At the r2SCAN level, tetragonal Ni2RhPtSi2 (#99) shows a heat of formation of -0.70 eV/atom. According to r2SCAN, CaNiAl4 (Pmma) has a heat of formation of -0.45 eV/atom. At the r2SCAN level, trigonal K3NaCd2F9 (#164) shows a heat of formation of -2.59 eV/atom. According to r2SCAN, tetragonal Y2Pt3ZnGe4 (#115) has a heat of formation of -0.86 eV/atom. At the r2SCAN+rVV10 level, KAm2Br6 (P-31m) shows a heat of formation of -1.98 eV/atom. At the r2SCAN level, Pd4AgAu2 (P1) shows a heat of formation of -0.08 eV/atom. According to r2SCAN+U, monoclinic Li2CuCoF6 (#14) has a heat of formation of -2.50 eV/atom. At the r2SCAN+rVV10 level, orthorhombic Y4SbAs2 (#63) shows a heat of formation of -1.43 eV/atom. At the r2SCAN level, tetragonal Ba8Au5Ge (#82) shows a heat of formation of -0.67 eV/atom. According to r2SCAN, monoclinic Sc6SnGe2Te3 (#12) has a heat of formation of -1.12 eV/atom. At the r2SCAN level, monoclinic Na2SrZn2O4 (#12) shows a heat of formation of -1.85 eV/atom. According to r2SCAN, orthorhombic La2PtGa5 (#63) has a heat of formation of -0.80 eV/atom. According to r2SCAN+rVV10, monoclinic Tl3LaNp2Te6 (#12) has a heat of formation of -1.12 eV/atom. According to r2SCAN, tetragonal Rb2AuPuO6 (#139) has a heat of formation of -1.78 eV/atom. At the r2SCAN+rVV10 level, monoclinic Rb2ScPaS4 (#10) shows a heat of formation of -1.85 eV/atom. At the r2SCAN level, orthorhombic Ca5PdAg2 (#55) shows a heat of formation of -0.34 eV/atom. According to r2SCAN, monoclinic CaMg3In9 (#12) has a heat of formation of -0.14 eV/atom. According to r2SCAN+rVV10, triclinic KOsONBr5 (#2) has a heat of formation of -0.70 eV/atom. According to r2SCAN, vuagnatite (CaAlSiO4(OH)) has a heat of formation of -2.94 eV/atom. At the r2SCAN+rVV10 level, orthorhombic Tm2Te5 (#63) shows a heat of formation of -1.14 eV/atom. According to r2SCAN, orthorhombic YTi2Si4 (#71) has a heat of formation of -0.63 eV/atom. According to r2SCAN+rVV10, monoclinic C15H10BrNO2 (#9) has a heat of formation of -0.09 eV/atom. According to r2SCAN, Y3Al2Ge4 (C2/m) has a heat of formation of -0.73 eV/atom. At the r2SCAN level, cubic Al3TiN4 (#221) shows a heat of formation of -1.42 eV/atom. According to r2SCAN+rVV10, orthorhombic PN4H8Cl (#60) has a heat of formation of -0.55 eV/atom. According to r2SCAN, Sc4ZrO (C2/c) has a heat of formation of -1.05 eV/atom. At the r2SCAN level, orthorhombic YCo3 (#59) shows a heat of formation of -0.07 eV/atom. At the r2SCAN level, hexagonal ordered W0.5Mo0.5Ru3 (#187) shows a heat of formation of -0.05 eV/atom. At the r2SCAN level, orthorhombic YCuSnSe2S (#63) shows a heat of formation of -1.11 eV/atom. At the r2SCAN level, cubic Ti3RhAl2C (#227) shows a heat of formation of -0.87 eV/atom. According to r2SCAN+rVV10, orthorhombic Sr2MnSnSe5 (#36) has a heat of formation of -1.37 eV/atom. At the r2SCAN level, tetragonal LaYbOs2Si2 (#99) shows a heat of formation of -0.66 eV/atom.